With r²SCAN+U+rVV10, we obtain for TlCuNpBr6 (space group No. 163) a net magnetic moment of 0.33 μB per atom. Calculations on La3IrNSe (space group No. 11) with r²SCAN+rVV10 yield a mean Bader basin volume (La) of 25.4 Å³, a mean Bader basin volume (Ir) of 37.0 Å³, a mean Bader basin volume (N) of 16.0 Å³ and a mean Bader basin volume (Se) of 37.9 Å³. With r2SCAN, we obtain for La2Ir5P3 (space group No. 72) a volume of 17.4 Å³ per atom. Calculations on Mg2HgCdS4 (space group No. 121) with r2SCAN yield a formation energy of -1.07 eV per atom. With r²SCAN+rVV10, we obtain for C22H24La2O16 (space group No. 2) a field gradient Vzz (La) of -8.80 ×10²¹ V/m², a field gradient's asymmetry (La) of 0.88, a quadrupole coupling size (La) of 43.9 MHz and a highest NQR line (La) of 8.62 MHz. With r2SCAN, we obtain for SrLu2O4 (strontium lutetium oxide) (space group No. 62) a volume of 13.9 Å³ per atom. With r2SCAN, we obtain for Ca2NiP2 (space group No. 12) a resistivity times mean free path along worst axis of 169 ×10⁻¹⁶ Ω m². Calculations on LuBiO4 (space group No. 15) with GW (G0W0 from r²SCAN) yield a theoretical least direct gap of 2.17 eV, a quasiparticle weight at valence top of 0.72, a quasiparticle weight at conduction bottom of 0.77, a theoretical band gap with spin-orbit coupling of 2.08 eV and a theoretical least direct gap with spin-orbit coupling of 2.15 eV. Calculations on Ca3Cu2Al3 (space group No. 62) with r2SCAN yield a plasma frequency of 2.63 eV, a rms Fermi velocity of 3.24 ×10⁵ m/s, a resistivity times mean free path of 25.5 ×10⁻¹⁶ Ω m², a lowest plasma frequency of 2.46 eV, a highest plasma frequency of 2.73 eV and a resistivity times mean free path along best axis of 24.3 ×10⁻¹⁶ Ω m². Calculations on C10H14LiN5O3 (space group P-1) with r²SCAN+rVV10 yield a mean Bader basin volume (Li) of 3.2 Å³, a mean Bader basin volume (C) of 8.8 Å³, a mean Bader basin volume (O) of 13.0 Å³, a mean Bader basin volume (N) of 17.4 Å³ and a mean Bader basin volume (H) of 6.9 Å³. Calculations on Hf2FeCo (space group No. 123) with r2SCAN yield a permittivity at 633 nm (ε1) of 11 and a permittivity at 633 nm (ε2) of 18. With r²SCAN+rVV10, we obtain for Cs2Be2S3 (space group No. 15) a theoretical least direct gap of 3.87 eV. Calculations on WPd6Pt2 (space group No. 12) with r2SCAN yield a field gradient Vzz (W) of 6.33 ×10²¹ V/m² and a field gradient's asymmetry (W) of 0.40. Calculations on LiTa2H6 (space group No. 12) with r2SCAN yield a reflectance (450 nm) of 40 %, a reflectance (550 nm) of 48 %, a reflectance (633 nm) of 45 % and a reflectance (650 nm) of 45 %. Calculations on La2Cu3Ga (space group No. 69) with r2SCAN yield a field gradient Vzz (Ga) of 3.87 ×10²¹ V/m², a field gradient's asymmetry (Ga) of 0.37, a quadrupole coupling size (Ga) of 16.0 MHz and a highest NQR line (Ga) of 8.18 MHz. Calculations on K2B12F12 (space group C2/c) with r2SCAN yield a volume of 12.8 Å³ per atom.